According to SCAN+rVV10, the (001) surface of PdNi2P in Cmcm (13.0 Å film) has a DOS near EF (about ±0.2 eV) of 0.532 states/eV per atom.
At the PBEsol level, Rh4FeSi2(10-11) in R-3m, No. 166 (d_slab = 6.9 Å) shows a DOS near EF (about ±0.2 eV) of 0.615 states/eV per atom, a spin polarisation near the Fermi level of -14.61 % and a max. atomic spin moment ms of 3.017 μB.
At the LDA level, a nanosheet of VHf3S4Se4 in Pm, No. 6 (2 ML) shows a DOS near EF (about ±0.2 eV) of 0.420 states/eV per atom, a spin polarisation near the Fermi level of 88.89 % and a max. atomic spin moment ms of 1.033 μB.
According to r2SCAN+SOC, InPtMg(100) in I4mm, No. 107 (d_slab = 15.6 Å) has a DOS near EF (about ±0.2 eV) of 0.259 states/eV per atom.
According to WC, Fe5Si in P-3m1, No. 164 has a DOS near EF (about ±0.2 eV) of 0.730 states/eV per atom, a spin polarisation near the Fermi level of -19.86 % and a max. atomic spin moment ms of 2.345 μB.
According to PBEsol, Al2CuAg2(11-20) in R3m, No. 160 (d_slab = 4.3 Å) (remark: doubtful) has a DOS near EF (about ±0.2 eV) of 0.491 states/eV per atom.
According to SCAN+rVV10, Cu2NiSr in R-3m, No. 166 has a DOS near EF (about ±0.2 eV) of 0.468 states/eV per atom and an average vF of 5.219 10⁵ m/s.
At the r²SCAN level, Bi2PdCa6(10-10) in P-62m, No. 189 (d_slab = 14.5 Å) shows a DOS near EF (about ±0.2 eV) of 0.530 states/eV per atom.
According to HSE06, Cu3NiPt(110) in Imm2, No. 44 (d_slab = 6.3 Å) has a DOS near EF (about ±0.2 eV) of 0.380 states/eV per atom.
According to r²SCAN, AuPd2RhSc4(10-10) in R-3m, No. 166 (d_slab = 4.0 Å) has a DOS near EF (about ±0.2 eV) of 0.700 states/eV per atom.
At the vdW-DF2 level, Co2Mn(001) in Cmcm, No. 63 (d_slab = 5.8 Å) (remark: doubtful) shows a DOS near EF (about ±0.2 eV) of 1.618 states/eV per atom, a spin polarisation near the Fermi level of -11.15 % and a max. atomic spin moment ms of 1.602 μB.
According to r2SCAN+SOC, the (001) surface of Ti2In in Cmcm (12.0 Å film) has a DOS near EF (about ±0.2 eV) of 1.346 states/eV per atom.
At the LDA level, a thin film exposing the (001) face of Ti2As (thickness t ≈ 14 Å) shows a DOS near EF (about ±0.2 eV) of 1.055 states/eV per atom.
According to HSE12s, AlGa2Rh4Y(10-10) in R-3m, No. 166 (d_slab = 6.2 Å) has a DOS near EF (about ±0.2 eV) of 0.360 states/eV per atom.
According to BLYP, W4V5Nb(110) in P4/mmm, No. 123 (d_slab = 8.6 Å) has a DOS near EF (about ±0.2 eV) of 1.032 states/eV per atom.
At the MGGAC level, Zn3Pd2PtZr3(10-10) in P-62m, No. 189 (d_slab = 18.5 Å) shows a DOS near EF (about ±0.2 eV) of 0.717 states/eV per atom.
According to r²SCAN, Ni3Pd2Co2(100) in Imm2, No. 44 (d_slab = 6.4 Å) has a DOS near EF (about ±0.2 eV) of 0.946 states/eV per atom, a spin polarisation near the Fermi level of -65.78 % and a max. atomic spin moment ms of 2.273 μB.
At the GAM level, TiZr2Si2(100) in P4/mbm, No. 127 (d_slab = 10.2 Å) shows a DOS near EF (about ±0.2 eV) of 1.091 states/eV per atom.
At the PBEsol level, GaCoY(10-10) in P-62m, No. 189 (d_slab = 6.0 Å) shows a DOS near EF (about ±0.2 eV) of 0.678 states/eV per atom.
According to r2SCAN+SOC, Pt2Ru(001) in I4/mmm, No. 139 (d_slab = 5.8 Å) (remark: doubtful) has a DOS near EF (about ±0.2 eV) of 1.317 states/eV per atom.
According to r2SCAN+D3(BJ)-ATM+SOC, the (11-20) surface of BaYPt2P2 in P-3m1 (10.3 Å film) has a DOS near EF (about ±0.2 eV) of 0.485 states/eV per atom.
According to rVV10, SbSe2 in R-3m, No. 166 has a DOS near EF (about ±0.2 eV) of 0.718 states/eV per atom.
According to TM, In2NiDy in Cmcm, No. 63 has a DOS near EF (about ±0.2 eV) of 1.189 states/eV per atom, a spin polarisation near the Fermi level of -58.08 % and a max. atomic spin moment ms of 4.549 μB.
At the r²SCAN level, BiCuCa in P4/nmm, No. 129 shows a DOS near EF (about ±0.2 eV) of 0.102 states/eV per atom, a G_Hill of 25.98 GPa, a VRH Young's modulus of 66.39 GPa, a C11 of 92.84 GPa, a C12 of 20.98 GPa and a C13 of 34.87 GPa.